Calculated properties

Crystal  Case  Functional  Remark  Overall energy of reaction per atom etched [eV]
SnF₄ (001)  reaction Sn* + 4 F* + 3 C2H6(g) → Sn vacancy + SnF(C2H5)3(g) + 3 HF(g) at a top Sn atom (originally bonded to 6 F), cell area 1.65 nm²  HSE06-D3(BJ)//r²SCAN+rVV10  r2SCAN+rVV10 missed its lab check on which materials etch  5.84
Fe(110) carrying one adatom  reaction Fe* + 2 HCl(g) + 2 NH3(g) → FeCl2(NH3)2(g) + H2(g) at the added Fe atom (originally bonded to 4 Fe), cell area 1.44 nm²  rev-vdW-DF2//r²SCAN+rVV10  not checked against measurements  -1.75